First-principles data

- HfW on amorphous ZrO2: DFT-r2SCAN (remark: a learned potential made the glass; this method failed a lab check: effective work function on HfO₂) effective work function 3.69 eV
- AlPd gate electrode on amorphous ZrO₂: DFT-r2SCAN (remark: a learned potential made the glass; this method failed a lab check: effective work function on HfO₂) effective work function 3.92 eV
- Pd3Hf on amorphous HfO2: DFT-r2SCAN (remark: a learned potential made the glass; this method failed a lab check: effective work function on HfO₂) effective work function 4.14 eV
- BeTi gate electrode on amorphous HfSiO₄: DFT-r2SCAN (remark: a learned potential made the glass; this method failed a lab check: effective work function on HfO₂) effective work function 3.84 eV
- CdRh gate electrode on amorphous SiO₂: DFT-r2SCAN (remark: a learned potential made the glass) effective work function 3.88 eV, work function of the separated electrode 3.84 eV, rigid work of separation 0.320 J/m^2